Q: What does AM05 give for bismuth-site tantalum (Ta_Bi) in tetragonal Bi₂O₂Te (I4/mmm) (1 out of 10)?
A: The average DOS within approximately ±0.4 eV of the Fermi level is 0.242 states/eV per atom.

Task: estimate the AM05 result for Ge substituting for Sn in MoSn2 (I4/mcm) (1 in 16).
Answer: average DOS within approximately ±0.4 eV of the Fermi level 0.501 states/eV per atom